{"formula": "ordered Cd₀.₂₅Hg₀.₇₅Se", "sg": "P-43m, cubic", "case": "-0.5% equibiaxial strain in (001)", "xc": "GGA-PBEsol", "softest optical mode frequency at q = 0 (negative if unstable) [cm-1]": 15.80}
{"formula": "ordered Ge₀.₆₂₅Si₀.₃₇₅", "sg": "P3m1, trigonal", "case": "+3.6% strain applied along the [1-100] axis", "xc": "GGA-PBE", "softest optical mode frequency at q = 0 (negative if unstable) [cm-1]": 50.53}
{"formula": "NiCuIn4", "sg": "I422", "xc": "GGA-PBE", "softest optical mode frequency at q = 0 (negative if unstable) [cm-1]": 82.68}
{"formula": "hexagonal La₂O₃", "case": "-0.75% strain applied along the [1-100] axis", "xc": "MACE-MPA-0 (machine-learned potential)", "softest optical mode frequency at q = 0 (negative if unstable) [cm-1]": 90.48}
{"formula": "CsCl-type PdAl", "case": "+0.5% equibiaxial strain in (110)", "xc": "MEAM (force field)", "softest optical mode frequency at q = 0 (negative if unstable) [cm-1]": 248.7}
{"formula": "MgCoO₂", "sg": "R3m, rhombohedral", "xc": "PET-OMat-S (machine-learned potential)", "remark": "not the ground state", "softest optical mode frequency at q = 0 (negative if unstable) [cm-1]": 75.52}
{"formula": "Ag₃Zn", "sg": "Pm-3m, cubic", "xc": "PET-OMAD-S (machine-learned potential)", "softest optical mode frequency at q = 0 (negative if unstable) [cm-1]": 106.6}
{"formula": "rutile SnO₂", "sg": "P4₂/mnm, tetragonal", "case": "-1% equibiaxial strain in (001)", "xc": "rigid-ion Morse (force field)", "softest optical mode frequency at q = 0 (negative if unstable) [cm-1]": 160.8}
{"formula": "WSe₂", "case": "two-dimensional crystal", "xc": "optB86b-vdW", "softest optical mode frequency at q = 0 (negative if unstable) [cm-1]": 169.6}
{"formula": "CuPt-ordered InGaP2", "sg": "R3m", "case": "+3% biaxial strain in the (0001) plane", "xc": "GGA-PBEsol", "softest optical mode frequency at q = 0 (negative if unstable) [cm-1]": 63.46}
{"formula": "InS", "sg": "P6₃/mmc, hexagonal", "xc": "PBE+D3(BJ)", "softest optical mode frequency at q = 0 (negative if unstable) [cm-1]": 21.25}
{"formula": "SiC", "sg": "P6₃/mmc, hexagonal", "case": "-1% strain applied along the [11-20] axis", "xc": "CHGNet 0.3.0 (machine-learned potential)", "softest optical mode frequency at q = 0 (negative if unstable) [cm-1]": 313.4}
{"formula": "Pb₃ZnS₄", "sg": "R-3m, rhombohedral", "xc": "PET-OMat-S (machine-learned potential)", "softest optical mode frequency at q = 0 (negative if unstable) [cm-1]": -49.39}
{"formula": "Sc₆InN₇", "sg": "Immm, orthorhombic", "xc": "PET-MAD-S 1.6 (machine-learned potential)", "softest optical mode frequency at q = 0 (negative if unstable) [cm-1]": 112.0}
{"formula": "B2 CsCl", "case": "(111) biaxial strain, ε∥ = +1.5%, ε⊥ = 0", "xc": "GGA-PBEsol", "softest optical mode frequency at q = 0 (negative if unstable) [cm-1]": 81.22, "mean electronic dielectric constant ε∞": 2.915, "expt.": "unstrained CsCl (CsCl type, Pm-3m): electronic permittivity 2.6 (infrared reflectivity oscillator fit)"}
{"formula": "ordered Si₀.₅Ge₀.₅", "sg": "Pmma, orthorhombic", "case": "+1% equibiaxial strain in (010)", "xc": "MACE-MPA-0 (machine-learned potential)", "softest optical mode frequency at q = 0 (negative if unstable) [cm-1]": 107.8}
{"formula": "akimotoite (MgSiO₃)", "sg": "R-3, rhombohedral", "xc": "MACE-MPA-0 (machine-learned potential)", "softest optical mode frequency at q = 0 (negative if unstable) [cm-1]": 265.5}
{"formula": "CaF2-type CoSi₂", "case": "-1% equibiaxial strain in (001)", "xc": "GFN1-xTB (tight binding)", "softest optical mode frequency at q = 0 (negative if unstable) [cm-1]": 293.3}
{"formula": "CoNiSi₄", "sg": "P4/mmm, tetragonal", "xc": "DFT-LDA", "softest optical mode frequency at q = 0 (negative if unstable) [cm-1]": 187.3}
{"formula": "NbMoRu₆", "sg": "P4/mmm, tetragonal", "xc": "PET-OMat-S (machine-learned potential)", "softest optical mode frequency at q = 0 (negative if unstable) [cm-1]": 117.5}
{"formula": "LiTaF₃", "sg": "P6₃/mmc, hexagonal", "xc": "GGA-PBEsol", "softest optical mode frequency at q = 0 (negative if unstable) [cm-1]": -123.9}
{"formula": "VS₂", "case": "two-dimensional crystal", "xc": "WC", "softest optical mode frequency at q = 0 (negative if unstable) [cm-1]": 230.7}
{"formula": "PdPt₃GeSi", "sg": "Pmma, orthorhombic", "xc": "MACE-MPA-0 (machine-learned potential)", "softest optical mode frequency at q = 0 (negative if unstable) [cm-1]": -99.47}
{"formula": "BiInNi2O6", "sg": "R3", "xc": "PET-OMat-S (machine-learned potential)", "softest optical mode frequency at q = 0 (negative if unstable) [cm-1]": 133.3}